crystal  case  theory  remark  d(F–Si) of the new bond in the product [Å]
a-Si$_3$N$_4$ surface bearing 4.3 NH$_2$ groups and 4.3 NH groups per nm²  reaction MoOF4 → MoOF3* + F*, slab cell with a surface area of 1.16 nm²  r2SCAN+rVV10  its edge-sharing tetrahedra may be unusually reactive; one patch of a glass that a learned potential made; other bonds change too; the slab has a lower form  1.61